Ag2Al2Te3S in C2, (11-1) surface, ending in AgAlTe over S, from the bulk band edges | r2SCAN+rVV10 | conduction band minimum below the vacuum level: 3.8 eV
rhombohedral lithium tantalate, oxygen vacancy migration, 2+ charge state | RPA+ on r2SCAN's orbitals (remark: not checked against measurements) | migration barrier for the third-shortest hop (2.83 Å): 1.00 eV
tetragonal Hf4TiN4 in I4/m | r²SCAN | DOS at the Fermi level (SOC included): 0.40 per eV per atom | binding energy per atom relative to free atoms (SOC included): 7.03 eV atom⁻¹
tetragonal SrAu2O4 in I41/a, strontium-site vacancy, in equilibrium with the competing phases the host would decompose into | r2SCAN with HSE06 band edges (remark: further charges may be stable) | E_form at the VBM (q = -2): 7.82 eV